Calculated properties

With HSE06 hybrid DFT, we obtain for CsMnSb [P4/nmm] a calculated band gap of 1.4 eV. With r2SCAN meta-GGA, we obtain for scandium gallium aluminum phosphide (Sc3Ga2Al3P8) [Cmm2] (+0.8% (001) biaxial strain) a mean electron effective mass of 0.37 electron masses. With r2SCAN meta-GGA, we obtain for AlB4N5 [I-4m2] (-1% (100) biaxial strain) a volume of 7 Å³ per atom. Calculations on indium gallium aluminum nitride (In5GaAlN7) [R3m] (uniaxial strain ε = -1.5% along [0001]) with DFT (PBEsol) yield a mean electron effective mass of 0.11 electron masses. With DFT (PBEsol), we obtain for magnesium lead chloride (Mg2PbCl6) [P-31m] (remark: without LO-TO splitting) a highest zone-center phonon frequency of 288 cm⁻¹. Calculations on TiGeO4 [I-4m2] with LAK yield a calculated band gap of 3.0 eV. With LAK, we obtain for Mg5Sc3 [I4/mmm] a density of states within about 0.2 eV of the Fermi level of 0.769 states/eV per atom. With vdW-DF, we obtain for hafnium palladium oxide (HfPd2O6) [P-31m] a hole mass (harmonic mean over directions) of 1.593 m_e, a shear modulus (Hill average) of 86.40 GPa, a Young's modulus (Hill average) of 223.5 GPa, an elastic constant C11 of 304.3 GPa and an elastic constant C12 of 133.1 GPa. Calculations on Hf2Ti4NiSb [Pm] (-1.6% biaxial strain in the (100) plane) with r2SCAN meta-GGA yield a longest distance from Ti to its first shell of neighbours of 3.208 Å and a strain normal to the (100) plane of 1.081 %. With vdW-DF-C09, we obtain for vanadium selenide (VSe2) [P-3m1] (alternating spin-up and spin-down (10-11) planes) (remark: doubtful: it includes the strain energy of another functional's geometry) an energy relative to the ferromagnetic start of 8.81 meV per V atom. With DFT-LDA, we obtain for the Y-Au-Pt compound Y2AuPt3 [P4mm] (remark: doubtful) a density of states within about 0.2 eV of the Fermi level of 0.430 states/eV per atom. Calculations on NbW2S5Te [Cm] with r2SCAN+D3(BJ) yield a volume of 20 Å³ per atom.